DFT results

Within PBEsol, Ag<sub>2</sub>SiS<sub>3</sub> (Cc, No. 9) (-3% [010] uniaxial strain) (remark: doubtful) is found to have a static dielectric constant ε<sub>0</sub> of 10.